Simulation summary

Bi<sub>2</sub>SnTe<sub>4</sub> (space group R-3m), temperature: 600, bands: hse06
functional: Boltzmann transport with scattering in proportion to the density of states (r2SCAN's bands fitted to HSE06's, with spin-orbit coupling)
S (undoped, T = 600 K, τ⁻¹ ∝ DOS): 68 uV/K